Simulation summary

At the MACE-MPA-0 (machine-learned potential) level, orthorhombic ThAu (Cmcm, No. 63) (+0.5% biaxial strain parallel to (001)) shows a volume of 26.5 Å³/atom.
At the PET-OMat-S (machine-learned potential) level, hexagonal titanium aluminide (P-6m2, No. 187) shows a volume of 16.6 Å³/atom.